DFT-PBE predicts that rhombohedral InAlO3 (No. 155) has a m_e* of 0.27 m_0.

GLLB-SC gives monoclinic InGa5N6 (No. 8) (ε_[100] = +2%, uniaxial) a m_e* of 0.16 m_0.

DFT-PBEsol gives cubic AlAs (+0.5% (001) biaxial strain) (remark: doubtful: the result may have an error that comes from the set-up or the analysis) a m_e* of 0.32 m_0. Experimentally, unstrained AlAs (F-43m) has an electron mass of 0.71 m_e (low temperature).

r2SCAN+D3(BJ) predicts that BaSrTi2O6 (P4/mmm) (+0.5% uniaxial strain along [001]) has a m_e* of 0.62 m_0.

vdW-DF gives rhombohedral Hf2ZrGe2O10 (No. 160) a m_e* of 0.78 m_0.

DFT-r2SCAN gives trigonal ordered Cd0.5Mg0.5Te (No. 156) a m_e* of 0.14 m_0.

DFT-PBE predicts that ilmenite-type ZnGeO3 (ε_[1-100] = -1%, uniaxial) has a m_e* of 0.22 m_0.

DFT-PBE gives alpha-GaPO4 (No. 152) (+1.5% (0001) biaxial strain) (remark: doubtful: the differences between the cells may be largely numerical noise or rounding) a m_e* of 0.52 m_0.